DFT results

## orthorhombic NbYO4 [#65], at a pressure of 7.5 GPa
PBE0 results
theoretical band gap: 4.5 eV
measured: NbYO4 (C2/c) at ambient pressure: optical gap 4.4 eV (luminescence excitation spectrum)

## monoclinic ordered Zr0.5Hf0.5O2 [#13], in the ZrTiO4 lattice
HSE06 hybrid DFT results
theoretical band gap: 6.1 eV